Computed values

| formula | space group | method | remark | electronic density of states near the Fermi level (within about 0.4 eV) [states/eV per atom] |
|---|---|---|---|---|
| Au₃Zn₁₃ | #38 | MS0 | doubtful | 0.264 |
| Mg4NbPd5 | P4/mmm | PBEsol | - | 0.380 |